Relaxed structures from a DFT study of Ar at the coincidence interface of Cu(111) with Ta-terminated trigonal Ta2N(0001)

They can include metastable forms and reference structures, such as a clean host or a free molecule. Learned potentials proposed many of the starting structures, and made any amorphous part.

A periodic cell (ArCu90N18Ta36), relaxed in r2SCAN with the first 31 atoms held:
145
Lattice="8.849 2.1896 0 -6.3207 6.5687 0 0 0 24.4581" pbc="T T T"
N 0.414 4.614 19.546
N 3.371 5.349 19.546
N 1.256 7.543 19.546
N -0.437 1.718 19.59
N 2.528 2.434 19.555
N 5.494 3.158 19.59
N -2.545 3.871 19.59
N -4.647 6.081 19.555
N -1.689 6.802 19.555
Ta 1.271 1.219 20.847
Ta 4.208 1.929 20.847
Ta -2.966 5.6 20.847
Ta 7.206 2.64 20.903
Ta -0.844 3.46 20.903
Ta 2.095 4.14 20.853
Ta 4.999 4.837 20.903
Ta 0.005 6.324 20.853
Ta 2.941 7.042 20.853
Cu 0.53 4.938 23.033
Cu 3.032 5.288 23.033
Cu -3.376 7.295 23.031
Cu 1.479 7.28 23.033
Cu 0.284 0.52 23.115
Cu 1.645 2.766 23.072
Cu 4.096 3.133 23.115
Cu -1.868 5.094 23.115
Cu -4.493 5.151 23.072
Cu -0.961 7.4 23.072
Cu -0.794 2.678 23.284
Cu 6.504 2.988 23.284
Cu 5.651 5.271 23.284
Cu 2.955 2.188 0.71
Cu 7.933 2.179 0.747
Cu -0.809 4.33 0.748
Cu 1.732 4.368 0.672
Cu 0.374 6.529 0.67
Cu -4.642 6.587 0.702
Cu -2.127 6.564 0.706
Cu 2.926 6.625 0.672
Cu 0.46 2.143 0.794
Cu 5.403 2.177 0.796
Cu -3.36 4.447 0.796
Cu 4.226 4.443 0.754
Cu 6.732 4.381 0.874
Cu -0.843 1.452 2.825
Cu 1.686 1.469 2.8
Cu 4.19 1.456 2.805
Cu 5.452 3.646 2.834
Cu -2.123 3.67 2.829
Cu 0.424 3.66 2.793
Cu 2.939 3.658 2.787
Cu -0.857 5.841 2.772
Cu 1.677 5.844 2.751
Cu -3.39 5.864 2.804
Cu 4.19 5.857 2.801
Cu 0.407 8.016 2.791
Cu 2.944 8.042 2.769
Cu 2.913 0.754 4.827
Cu -0.862 2.909 4.836
Cu -2.126 5.12 4.842
Cu 0.416 5.123 4.843
Cu -0.854 7.306 4.838
Cu 1.703 7.311 4.824
Cu 0.405 0.74 4.859
Cu 1.658 2.944 4.861
Cu 4.192 2.933 4.862
Cu 6.731 2.917 4.862
Cu -4.65 5.107 4.856
Cu 2.931 5.118 4.873
Cu 5.458 5.107 4.866
Cu -0.859 4.336 6.829
Cu -2.176 6.6 6.82
Cu 0.462 6.615 6.839
Cu 0.388 2.215 6.928
Cu 2.916 2.232 6.873
Cu 5.478 2.197 6.903
Cu 7.984 2.211 6.934
Cu -3.378 4.363 6.912
Cu 4.206 4.401 6.943
Cu 6.726 4.38 6.926
Cu -4.682 6.574 6.871
Cu 1.662 4.402 6.984
Cu 2.945 6.579 6.97
Cu 1.69 1.438 8.881
Cu 4.155 1.558 8.85
Cu -3.554 5.79 8.878
Cu -0.85 1.526 9.031
Cu -2.204 3.538 9.033
Cu 5.47 3.628 9.014
Cu 3.019 3.714 9.028
Cu 2.828 8.107 9.028
Ar -0.809 5.76 9.117
Cu 1.814 5.862 9.102
Cu 4.235 5.871 9.104
Cu 0.406 8.145 9.059
Cu 0.574 3.499 9.151
Cu -3.345 7.234 10.75
Cu 0.544 1.189 11.118
Cu 4.597 2.513 11.121
Cu 2.208 2.942 11.175
Cu 6.967 2.905 11.2
Cu -0.98 3.061 11.19
Cu 5.376 4.85 11.187
Cu -2.681 4.9 11.235
Cu 3.047 5.268 11.231
Cu -4.998 5.448 11.164
Cu 1.463 7.252 11.21
Cu 0.639 4.811 11.335
Cu -0.986 6.779 11.349
Ta -3.377 7.295 13.25
Ta 5.921 1.49 13.399
Ta 0.814 2.92 13.366
Ta 3.761 3.665 13.351
Ta 6.727 4.377 13.409
Ta -1.238 5.084 13.384
Ta 1.681 5.848 13.426
Ta 4.604 6.525 13.385
Ta 2.514 8.736 13.363
N 2.52 2.41 14.639
N -4.628 6.088 14.636
N -1.71 6.814 14.638
N -0.425 1.689 14.668
N 5.451 3.169 14.673
N -2.538 3.895 14.672
N 0.421 4.61 14.7
N 3.361 5.338 14.7
N 1.257 7.55 14.702
Ta 1.259 1.209 15.925
Ta 4.2 1.941 15.927
Ta 2.099 4.128 15.949
Ta -2.959 5.6 15.925
Ta -0.016 6.325 15.947
Ta 2.943 7.058 15.948
Ta 7.154 2.677 15.954
Ta -0.853 3.402 15.95
Ta 5.051 4.864 15.953
Ta 5.892 1.458 18.291
Ta 8.845 2.19 18.295
Ta 0.834 2.908 18.291
Ta 3.792 3.638 18.297
Ta 6.737 4.373 18.318
Ta -1.275 5.1 18.291
Ta 1.679 5.834 18.285
Ta 4.635 6.562 18.292
Ta -3.377 7.292 18.284

A periodic cell (ArCu90N18Ta36), relaxed in r2SCAN with the first 31 atoms held:
145
Lattice="8.849 2.1896 0 -6.3207 6.5687 0 0 0 24.4581" pbc="T T T"
N 0.414 4.614 19.546
N 3.371 5.349 19.546
N 1.256 7.543 19.546
N -0.437 1.718 19.59
N 2.528 2.434 19.555
N 5.494 3.158 19.59
N -2.545 3.871 19.59
N -4.647 6.081 19.555
N -1.689 6.802 19.555
Ta 1.271 1.219 20.847
Ta 4.208 1.929 20.847
Ta -2.966 5.6 20.847
Ta 7.206 2.64 20.903
Ta -0.844 3.46 20.903
Ta 2.095 4.14 20.853
Ta 4.999 4.837 20.903
Ta 0.005 6.324 20.853
Ta 2.941 7.042 20.853
Cu 0.53 4.938 23.033
Cu 3.032 5.288 23.033
Cu -3.376 7.295 23.031
Cu 1.479 7.28 23.033
Cu 0.284 0.52 23.115
Cu 1.645 2.766 23.072
Cu 4.096 3.133 23.115
Cu -1.868 5.094 23.115
Cu -4.493 5.151 23.072
Cu -0.961 7.4 23.072
Cu -0.794 2.678 23.284
Cu 6.504 2.988 23.284
Cu 5.651 5.271 23.284
Cu 2.953 2.187 0.708
Cu -0.809 4.334 0.747
Cu 1.734 4.368 0.67
Cu 4.226 4.443 0.748
Cu 0.374 6.531 0.669
Cu -4.646 6.589 0.7
Cu -2.126 6.567 0.709
Cu 2.924 6.627 0.665
Cu 0.458 2.143 0.796
Cu 5.402 2.179 0.802
Cu 7.932 2.183 0.751
Cu -3.357 4.451 0.79
Cu 6.731 4.383 0.871
Cu 1.676 5.847 2.747
Cu -0.848 1.46 2.827
Cu 1.685 1.466 2.802
Cu 4.189 1.457 2.815
Cu 5.453 3.65 2.834
Cu -2.122 3.675 2.825
Cu 0.426 3.664 2.788
Cu 2.944 3.656 2.776
Cu -0.858 5.848 2.773
Cu -3.399 5.872 2.795
Cu 4.195 5.862 2.782
Cu 0.405 8.017 2.801
Cu 2.934 8.033 2.767
Cu 0.398 0.71 4.824
Cu -0.865 2.933 4.841
Cu 1.668 2.937 4.835
Cu -4.66 5.108 4.848
Cu -2.146 5.14 4.818
Cu 0.405 5.134 4.837
Cu 2.952 5.127 4.825
Cu 2.922 0.751 4.854
Cu 4.199 2.935 4.868
Cu 6.73 2.923 4.867
Cu 5.461 5.112 4.864
Cu -0.854 7.312 4.858
Cu 1.671 7.295 4.865
Cu 0.388 2.155 6.821
Cu -0.913 4.41 6.825
Cu 1.715 4.429 6.842
Cu -2.115 2.204 6.931
Cu 2.924 2.24 6.896
Cu 5.475 2.211 6.912
Cu 7.964 2.187 6.937
Cu -3.402 4.37 6.894
Cu -4.681 6.564 6.868
Cu -2.145 6.587 6.866
Cu 4.208 4.405 6.955
Cu 0.396 6.574 6.969
Cu 2.93 6.583 6.961
Cu 1.707 1.411 8.859
Cu 4.208 1.493 8.878
Cu -3.459 5.794 8.877
Cu -1.025 5.875 8.946
Cu -0.907 1.405 9.003
Cu -2.268 3.623 9.008
Cu 5.532 3.635 9.021
Cu 2.874 8.126 9.026
Cu 3.143 3.691 9.086
Cu 4.164 5.907 9.088
Cu 1.723 5.985 9.089
Cu 0.323 7.995 9.11
Ar 0.448 3.712 9.169
Cu -3.338 7.261 10.754
Cu 0.567 1.153 11.135
Cu 4.622 2.578 11.128
Cu -2.545 4.978 11.102
Cu 6.985 2.939 11.194
Cu 5.372 4.935 11.177
Cu 3.02 5.254 11.221
Cu -4.936 5.417 11.151
Cu -0.957 6.839 11.156
Cu 1.499 7.286 11.231
Cu 2.269 2.928 11.297
Cu -1.017 3.065 11.32
Cu 0.55 4.952 11.364
Ta 2.936 0.739 13.265
Ta 5.918 1.474 13.369
Ta 0.808 2.928 13.386
Ta 3.78 3.676 13.374
Ta 6.71 4.364 13.429
Ta -1.25 5.12 13.362
Ta 1.695 5.845 13.434
Ta 4.635 6.541 13.369
Ta 2.51 8.72 13.368
N 2.526 2.417 14.649
N -4.626 6.091 14.641
N -1.711 6.825 14.641
N -0.428 1.686 14.666
N 5.455 3.156 14.684
N -2.529 3.907 14.67
N 0.41 4.623 14.694
N 3.373 5.359 14.704
N 1.253 7.549 14.7
Ta 1.258 1.216 15.928
Ta 4.203 1.946 15.932
Ta -0.853 3.409 15.948
Ta 2.099 4.131 15.949
Ta -2.958 5.603 15.928
Ta -0.013 6.328 15.947
Ta 7.156 2.681 15.956
Ta 5.05 4.87 15.956
Ta 2.947 7.065 15.953
Ta 5.892 1.458 18.296
Ta 8.846 2.19 18.295
Ta 0.835 2.91 18.29
Ta 3.792 3.641 18.296
Ta 6.738 4.374 18.317
Ta -1.275 5.101 18.293
Ta 1.68 5.834 18.283
Ta 4.636 6.563 18.295
Ta -3.376 7.293 18.283

A periodic cell (ArCu90N18Ta36), relaxed in r2SCAN with the first 31 atoms held:
145
Lattice="8.849 2.1896 0 -6.3207 6.5687 0 0 0 24.4581" pbc="T T T"
N 0.414 4.614 19.546
N 3.371 5.349 19.546
N 1.256 7.543 19.546
N -0.437 1.718 19.59
N 2.528 2.434 19.555
N 5.494 3.158 19.59
N -2.545 3.871 19.59
N -4.647 6.081 19.555
N -1.689 6.802 19.555
Ta 1.271 1.219 20.847
Ta 4.208 1.929 20.847
Ta -2.966 5.6 20.847
Ta 7.206 2.64 20.903
Ta -0.844 3.46 20.903
Ta 2.095 4.14 20.853
Ta 4.999 4.837 20.903
Ta 0.005 6.324 20.853
Ta 2.941 7.042 20.853
Cu 0.53 4.938 23.033
Cu 3.032 5.288 23.033
Cu -3.376 7.295 23.031
Cu 1.479 7.28 23.033
Cu 0.284 0.52 23.115
Cu 1.645 2.766 23.072
Cu 4.096 3.133 23.115
Cu -1.868 5.094 23.115
Cu -4.493 5.151 23.072
Cu -0.961 7.4 23.072
Cu -0.794 2.678 23.284
Cu 6.504 2.988 23.284
Cu 5.651 5.271 23.284
Cu 2.955 2.181 0.702
Cu 7.938 2.176 0.746
Cu -0.806 4.327 0.746
Cu 1.735 4.362 0.668
Cu 4.229 4.438 0.746
Cu 0.375 6.525 0.667
Cu -4.641 6.579 0.702
Cu -2.124 6.559 0.701
Cu 2.929 6.622 0.667
Cu 0.461 2.136 0.798
Cu 5.405 2.174 0.797
Cu -3.355 4.441 0.797
Cu 6.737 4.376 0.875
Cu 1.679 5.836 2.738
Cu -0.838 1.446 2.834
Cu 1.695 1.445 2.798
Cu 4.19 1.448 2.798
Cu 0.429 3.65 2.788
Cu 2.945 3.643 2.77
Cu 5.456 3.641 2.833
Cu -2.111 3.662 2.833
Cu -0.852 5.835 2.771
Cu 4.197 5.847 2.788
Cu -3.376 5.856 2.798
Cu 0.41 8.011 2.788
Cu 2.943 8.028 2.77
Cu 1.671 2.893 4.82
Cu -4.624 5.106 4.818
Cu 0.413 5.105 4.833
Cu 2.939 5.099 4.831
Cu -0.866 7.305 4.82
Cu 1.679 7.291 4.831
Cu 0.408 0.714 4.858
Cu -0.851 2.915 4.864
Cu 4.201 2.92 4.859
Cu 6.735 2.912 4.863
Cu -2.107 5.103 4.859
Cu 5.469 5.101 4.863
Cu -3.38 7.292 4.855
Cu 1.682 4.31 6.837
Cu 0.356 6.584 6.84
Cu 2.988 6.595 6.835
Cu 0.392 2.182 6.912
Cu 2.956 2.188 6.881
Cu 5.479 2.196 6.912
Cu 7.975 2.171 6.939
Cu -3.373 4.352 6.91
Cu -0.833 4.357 6.939
Cu 4.206 4.394 6.939
Cu 6.732 4.37 6.917
Cu -2.119 6.542 6.882
Cu -4.66 6.57 6.88
Cu 4.255 1.385 8.888
Cu 1.708 1.527 8.888
Cu -3.464 5.819 8.888
Cu -0.893 1.463 9.011
Cu 3.109 3.544 9.005
Cu -2.108 3.601 9.011
Cu 5.498 3.669 9.011
Cu -1.019 5.731 9.007
Cu 2.937 8.215 9.005
Cu 0.383 3.518 9.092
Ar 1.677 5.829 9.117
Cu 4.322 5.869 9.091
Cu 0.32 8.106 9.094
Cu -3.379 7.292 10.78
Cu 0.508 1.093 11.097
Cu 4.471 2.65 11.095
Cu 2.042 2.994 11.128
Cu -2.483 5.003 11.096
Cu -4.897 5.385 11.128
Cu -0.967 6.939 11.129
Cu 6.868 2.941 11.179
Cu -0.943 3.022 11.179
Cu 5.417 4.975 11.175
Cu 0.421 4.927 11.346
Cu 3.086 5.206 11.344
Cu 1.516 7.377 11.345
Ta 2.937 0.73 13.279
Ta 5.908 1.482 13.368
Ta 0.801 2.929 13.366
Ta 3.76 3.654 13.375
Ta 6.728 4.381 13.405
Ta -1.264 5.123 13.378
Ta 1.674 5.837 13.448
Ta 4.631 6.538 13.366
Ta 2.522 8.741 13.38
N -0.427 1.694 14.669
N 2.512 2.416 14.651
N 5.454 3.164 14.67
N -2.534 3.905 14.672
N 0.403 4.613 14.699
N 3.372 5.351 14.699
N -4.629 6.088 14.651
N -1.711 6.827 14.651
N 1.247 7.553 14.698
Ta 1.255 1.218 15.932
Ta 4.199 1.947 15.931
Ta -2.962 5.604 15.931
Ta -0.016 6.332 15.95
Ta 7.15 2.681 15.951
Ta -0.854 3.408 15.951
Ta 2.097 4.133 15.95
Ta 5.048 4.869 15.951
Ta 2.943 7.062 15.95
Ta 5.891 1.459 18.294
Ta 8.845 2.19 18.293
Ta 0.835 2.909 18.293
Ta 3.791 3.64 18.294
Ta 6.736 4.373 18.318
Ta -1.275 5.101 18.293
Ta 1.679 5.833 18.283
Ta 4.634 6.563 18.293
Ta -3.376 7.293 18.286

A periodic cell (ArCu90N18Ta36), relaxed in r2SCAN with the first 31 atoms held:
145
Lattice="8.849 2.1896 0 -6.3207 6.5687 0 0 0 24.4581" pbc="T T T"
N 0.414 4.614 19.546
N 3.371 5.349 19.546
N 1.256 7.543 19.546
N -0.437 1.718 19.59
N 2.528 2.434 19.555
N 5.494 3.158 19.59
N -2.545 3.871 19.59
N -4.647 6.081 19.555
N -1.689 6.802 19.555
Ta 1.271 1.219 20.847
Ta 4.208 1.929 20.847
Ta -2.966 5.6 20.847
Ta 7.206 2.64 20.903
Ta -0.844 3.46 20.903
Ta 2.095 4.14 20.853
Ta 4.999 4.837 20.903
Ta 0.005 6.324 20.853
Ta 2.941 7.042 20.853
Cu 0.53 4.938 23.033
Cu 3.032 5.288 23.033
Cu -3.376 7.295 23.031
Cu 1.479 7.28 23.033
Cu 0.284 0.52 23.115
Cu 1.645 2.766 23.072
Cu 4.096 3.133 23.115
Cu -1.868 5.094 23.115
Cu -4.493 5.151 23.072
Cu -0.961 7.4 23.072
Cu -0.794 2.678 23.284
Cu 6.504 2.988 23.284
Cu 5.651 5.271 23.284
Cu 2.95 2.18 0.705
Cu 7.933 2.174 0.748
Cu -0.809 4.323 0.742
Cu 1.734 4.362 0.663
Cu 4.227 4.44 0.746
Cu 0.369 6.526 0.663
Cu -4.647 6.579 0.715
Cu -2.133 6.558 0.705
Cu 2.925 6.622 0.672
Cu 0.46 2.134 0.799
Cu 5.399 2.171 0.793
Cu -3.359 4.441 0.796
Cu 6.735 4.373 0.87
Cu 1.665 5.841 2.735
Cu -0.84 1.445 2.829
Cu 4.182 1.44 2.798
Cu 1.688 1.454 2.815
Cu 2.939 3.648 2.768
Cu 5.45 3.638 2.82
Cu -2.118 3.657 2.823
Cu 0.432 3.656 2.785
Cu -3.394 5.848 2.812
Cu -0.863 5.824 2.759
Cu 4.187 5.853 2.792
Cu 0.402 8.006 2.788
Cu 2.931 8.029 2.787
Cu -0.834 2.926 4.829
Cu 4.186 2.91 4.83
Cu 6.736 2.906 4.841
Cu 0.398 5.115 4.848
Cu 2.896 5.123 4.813
Cu 5.454 5.102 4.841
Cu -0.861 7.262 4.808
Cu 0.406 0.719 4.87
Cu 1.668 2.923 4.855
Cu -4.666 5.099 4.867
Cu -2.13 5.09 4.851
Cu -3.396 7.286 4.861
Cu 1.665 7.293 4.866
Cu 5.468 2.128 6.798
Cu -2.083 2.208 6.828
Cu 4.13 4.415 6.811
Cu 0.397 2.192 6.914
Cu 2.943 2.199 6.886
Cu -3.403 4.342 6.918
Cu -0.852 4.36 6.919
Cu 1.636 4.393 6.926
Cu -2.122 6.523 6.861
Cu -4.675 6.561 6.905
Cu 7.962 2.193 6.955
Cu 0.399 6.562 6.952
Cu 2.914 6.574 6.971
Cu 4.234 1.315 8.849
Cu 1.715 1.51 8.903
Cu 2.852 3.708 8.939
Cu -3.426 5.812 8.891
Cu -0.764 1.511 9.035
Cu -2.081 3.721 8.998
Cu -0.839 5.759 8.999
Cu 2.86 8.132 9.036
Cu 0.417 3.62 9.085
Ar 5.418 3.655 9.105
Cu 1.669 5.82 9.094
Cu 4.124 6.017 9.096
Cu 0.421 7.907 9.077
Cu -3.326 7.298 10.769
Cu 0.574 1.166 11.129
Cu -2.495 4.993 11.098
Cu -4.887 5.433 11.146
Cu -0.914 6.868 11.137
Cu 2.154 3.007 11.154
Cu -0.952 3.051 11.191
Cu 0.526 4.919 11.224
Cu 3.03 5.267 11.213
Cu 1.545 7.269 11.21
Cu 4.555 2.522 11.329
Cu 7.018 2.889 11.314
Cu 5.388 5.004 11.351
Ta -3.389 7.291 13.265
Ta -2.102 2.189 13.441
Ta 0.814 2.934 13.371
Ta 3.743 3.691 13.389
Ta -1.236 5.114 13.361
Ta 1.672 5.838 13.418
Ta 4.623 6.554 13.381
Ta -0.391 8.029 13.387
Ta 2.532 8.717 13.369
N 2.52 2.411 14.644
N -1.708 6.819 14.642
N -0.408 1.683 14.668
N 5.455 3.162 14.663
N -2.528 3.915 14.668
N 0.413 4.619 14.696
N 3.364 5.37 14.706
N -4.622 6.091 14.656
N 1.266 7.544 14.702
Ta 1.263 1.22 15.931
Ta 4.206 1.95 15.924
Ta -0.848 3.407 15.948
Ta 2.102 4.134 15.948
Ta 5.055 4.87 15.949
Ta -2.95 5.605 15.932
Ta -0.011 6.329 15.948
Ta 7.155 2.681 15.95
Ta 2.949 7.064 15.957
Ta 5.893 1.458 18.292
Ta 8.845 2.191 18.298
Ta 0.835 2.911 18.291
Ta 3.792 3.64 18.293
Ta 6.737 4.373 18.315
Ta -1.274 5.099 18.293
Ta 1.68 5.833 18.285
Ta 4.635 6.562 18.295
Ta -3.375 7.292 18.287

A periodic cell (ArCu90N18Ta36), relaxed in r2SCAN with the first 31 atoms held:
145
Lattice="8.849 2.1896 0 -6.3207 6.5687 0 0 0 24.4581" pbc="T T T"
N 0.414 4.614 19.546
N 3.371 5.349 19.546
N 1.256 7.543 19.546
N -0.437 1.718 19.59
N 2.528 2.434 19.555
N 5.494 3.158 19.59
N -2.545 3.871 19.59
N -4.647 6.081 19.555
N -1.689 6.802 19.555
Ta 1.271 1.219 20.847
Ta 4.208 1.929 20.847
Ta -2.966 5.6 20.847
Ta 7.206 2.64 20.903
Ta -0.844 3.46 20.903
Ta 2.095 4.14 20.853
Ta 4.999 4.837 20.903
Ta 0.005 6.324 20.853
Ta 2.941 7.042 20.853
Cu 0.53 4.938 23.033
Cu 3.032 5.288 23.033
Cu -3.376 7.295 23.031
Cu 1.479 7.28 23.033
Cu 0.284 0.52 23.115
Cu 1.645 2.766 23.072
Cu 4.096 3.133 23.115
Cu -1.868 5.094 23.115
Cu -4.493 5.151 23.072
Cu -0.961 7.4 23.072
Cu -0.794 2.678 23.284
Cu 6.504 2.988 23.284
Cu 5.651 5.271 23.284
Cu 2.958 2.18 0.706
Cu -0.808 4.326 0.746
Cu 1.735 4.363 0.673
Cu 4.23 4.437 0.749
Cu 0.376 6.523 0.671
Cu -4.642 6.578 0.71
Cu -2.126 6.555 0.707
Cu 2.927 6.619 0.678
Cu 0.466 2.136 0.793
Cu 5.406 2.169 0.795
Cu 7.938 2.173 0.75
Cu -3.359 4.439 0.8
Cu 6.737 4.373 0.869
Cu 4.196 1.441 2.802
Cu -0.826 1.452 2.823
Cu 1.698 1.455 2.805
Cu -2.117 3.65 2.824
Cu 2.944 3.649 2.776
Cu 5.457 3.636 2.824
Cu 0.425 3.656 2.788
Cu -3.389 5.85 2.809
Cu -0.855 5.828 2.775
Cu 1.676 5.836 2.759
Cu 4.191 5.844 2.803
Cu 0.413 8.002 2.793
Cu 2.942 8.027 2.786
Cu 1.648 2.939 4.823
Cu 4.192 2.919 4.839
Cu 6.771 2.92 4.818
Cu -2.118 5.072 4.827
Cu -3.38 7.291 4.848
Cu -0.841 7.281 4.84
Cu 0.425 0.72 4.861
Cu -0.853 2.921 4.866
Cu -4.652 5.09 4.866
Cu 0.41 5.114 4.868
Cu 2.928 5.105 4.871
Cu 5.46 5.085 4.865
Cu 1.685 7.284 4.869
Cu 2.868 2.236 6.808
Cu 5.541 2.233 6.774
Cu -2.116 6.465 6.803
Cu 0.385 2.196 6.909
Cu 8.001 2.186 6.926
Cu -3.384 4.332 6.904
Cu 4.206 4.379 6.949
Cu 6.739 4.374 6.93
Cu -4.644 6.562 6.899
Cu -0.84 4.359 6.951
Cu 1.663 4.391 6.962
Cu 0.413 6.561 6.973
Cu 2.939 6.561 6.972
Cu 1.599 1.477 8.899
Ar 4.35 1.464 8.899
Cu -3.458 5.71 8.9
Cu -0.872 1.491 9.025
Cu -2.109 3.641 9.015
Cu 2.941 3.797 9.017
Cu 2.929 8.088 9.009
Cu 0.48 3.572 9.094
Cu 5.537 3.767 9.055
Cu -0.775 5.63 9.094
Cu 1.67 5.877 9.1
Cu 4.197 5.862 9.098
Cu 0.543 8.046 9.067
Cu -3.402 7.231 10.806
Cu 0.531 1.143 11.119
Cu -2.539 4.951 11.118
Cu -4.941 5.392 11.146
Cu 6.934 2.922 11.185
Cu 2.137 2.973 11.156
Cu -0.954 3.05 11.178
Cu 0.541 4.9 11.228
Cu 5.368 4.924 11.209
Cu 3.019 5.246 11.219
Cu 1.493 7.285 11.221
Cu 4.559 2.584 11.295
Cu -0.942 6.789 11.282
Ta 2.946 0.739 13.269
Ta 5.926 1.488 13.398
Ta 0.797 2.931 13.366
Ta 3.738 3.691 13.388
Ta 6.728 4.386 13.404
Ta -1.247 5.105 13.369
Ta 1.672 5.84 13.414
Ta 4.625 6.541 13.371
Ta 2.513 8.728 13.363
N 2.511 2.419 14.646
N -4.63 6.094 14.642
N -1.71 6.824 14.645
N -0.427 1.692 14.663
N 5.451 3.179 14.671
N -2.533 3.909 14.671
N 0.411 4.621 14.694
N 3.362 5.367 14.702
N 1.26 7.546 14.697
Ta 1.257 1.222 15.927
Ta 4.201 1.954 15.928
Ta 7.154 2.685 15.949
Ta -0.853 3.409 15.947
Ta -2.96 5.61 15.927
Ta -0.016 6.334 15.946
Ta 2.097 4.137 15.95
Ta 5.051 4.875 15.953
Ta 2.943 7.066 15.95
Ta 5.892 1.46 18.29
Ta 8.844 2.192 18.293
Ta 0.834 2.91 18.291
Ta 3.792 3.64 18.293
Ta 6.736 4.373 18.316
Ta -1.275 5.101 18.291
Ta 1.679 5.833 18.286
Ta 4.635 6.563 18.294
Ta -3.377 7.293 18.284

A periodic cell (ArCu90N18Ta36), relaxed in r2SCAN with the first 31 atoms held:
145
Lattice="8.849 2.1896 0 -6.3207 6.5687 0 0 0 24.4581" pbc="T T T"
N 0.414 4.614 19.546
N 3.371 5.349 19.546
N 1.256 7.543 19.546
N -0.437 1.718 19.59
N 2.528 2.434 19.555
N 5.494 3.158 19.59
N -2.545 3.871 19.59
N -4.647 6.081 19.555
N -1.689 6.802 19.555
Ta 1.271 1.219 20.847
Ta 4.208 1.929 20.847
Ta -2.966 5.6 20.847
Ta 7.206 2.64 20.903
Ta -0.844 3.46 20.903
Ta 2.095 4.14 20.853
Ta 4.999 4.837 20.903
Ta 0.005 6.324 20.853
Ta 2.941 7.042 20.853
Cu 0.53 4.938 23.033
Cu 3.032 5.288 23.033
Cu -3.376 7.295 23.031
Cu 1.479 7.28 23.033
Cu 0.284 0.52 23.115
Cu 1.645 2.766 23.072
Cu 4.096 3.133 23.115
Cu -1.868 5.094 23.115
Cu -4.493 5.151 23.072
Cu -0.961 7.4 23.072
Cu -0.794 2.678 23.284
Cu 6.504 2.988 23.284
Cu 5.651 5.271 23.284
Cu 2.957 2.183 0.708
Cu 7.936 2.178 0.749
Cu -0.804 4.33 0.749
Cu 1.736 4.365 0.672
Cu 4.229 4.442 0.748
Cu 0.376 6.528 0.673
Cu -4.641 6.583 0.708
Cu -2.124 6.561 0.708
Cu 2.928 6.625 0.672
Cu 0.464 2.14 0.797
Cu 5.405 2.174 0.796
Cu -3.357 4.446 0.795
Cu 6.737 4.38 0.872
Cu 4.197 1.444 2.807
Cu -0.834 1.453 2.825
Cu 1.698 1.459 2.808
Cu 2.947 3.65 2.778
Cu 5.456 3.64 2.824
Cu -2.116 3.668 2.825
Cu 0.434 3.657 2.797
Cu -0.852 5.835 2.78
Cu 1.679 5.839 2.754
Cu -3.386 5.857 2.808
Cu 4.192 5.853 2.795
Cu 0.411 8.008 2.795
Cu 2.94 8.033 2.778
Cu -0.856 2.931 4.843
Cu 6.746 2.917 4.842
Cu 5.462 5.098 4.843
Cu 0.416 0.727 4.851
Cu 2.941 0.73 4.855
Cu 1.676 2.93 4.854
Cu 4.201 2.918 4.851
Cu -4.653 5.103 4.851
Cu -2.115 5.113 4.851
Cu 0.416 5.118 4.861
Cu 2.931 5.107 4.86
Cu -0.842 7.293 4.854
Cu 1.682 7.291 4.86
Cu 0.374 2.212 6.867
Cu 2.943 2.205 6.883
Cu 5.506 2.208 6.867
Cu 7.99 2.189 6.919
Cu -3.385 4.334 6.867
Cu -0.851 4.373 6.92
Cu 4.204 4.383 6.92
Cu 6.731 4.378 6.899
Cu -4.661 6.563 6.882
Cu -2.106 6.556 6.883
Cu 1.672 4.386 6.957
Cu 0.418 6.566 6.957
Cu 2.933 6.563 6.957
Cu 1.604 1.529 8.811
Cu 4.299 1.483 8.812
Cu -3.41 5.743 8.812
Cu -0.885 1.482 8.98
Cu -2.123 3.612 8.979
Cu 0.425 3.641 9.033
Cu 3.007 3.67 8.99
Cu 5.5 3.664 8.978
Cu -0.871 5.767 8.99
Cu 4.199 5.856 9.032
Cu 0.397 8.019 9.03
Cu 2.884 8.08 8.989
Cu 1.673 5.838 9.078
Ar 2.936 0.737 10.858
Cu 4.446 2.849 11.046
Cu -2.308 4.941 11.044
Cu 0.354 0.988 11.051
Cu 1.846 3.101 11.064
Cu -4.88 5.178 11.058
Cu -0.79 7.07 11.057
Cu 6.796 2.904 11.159
Cu -0.873 2.992 11.163
Cu 0.409 5.045 11.192
Cu 5.417 5.067 11.159
Cu 2.999 5.153 11.193
Cu 1.615 7.337 11.192
Ta 2.937 0.731 13.376
Ta 5.903 1.488 13.369
Ta 0.796 2.923 13.37
Ta 3.738 3.668 13.362
Ta 6.728 4.379 13.395
Ta -1.244 5.137 13.362
Ta 1.671 5.84 13.41
Ta 4.636 6.539 13.366
Ta 2.519 8.716 13.366
N -0.431 1.685 14.661
N 2.509 2.419 14.663
N 5.446 3.171 14.662
N -2.526 3.908 14.661
N 0.411 4.62 14.686
N 3.361 5.359 14.687
N -4.631 6.084 14.662
N -1.706 6.827 14.663
N 1.247 7.543 14.688
Ta 1.247 1.22 15.939
Ta 4.204 1.954 15.939
Ta 7.149 2.681 15.941
Ta -0.855 3.408 15.94
Ta 2.097 4.134 15.946
Ta 5.046 4.871 15.941
Ta -2.958 5.598 15.939
Ta -0.016 6.331 15.946
Ta 2.943 7.063 15.947
Ta 5.892 1.46 18.294
Ta 8.843 2.19 18.294
Ta 0.834 2.91 18.292
Ta 3.792 3.641 18.295
Ta 6.737 4.373 18.309
Ta -1.274 5.099 18.294
Ta 1.679 5.833 18.279
Ta 4.634 6.561 18.294
Ta -3.376 7.292 18.285
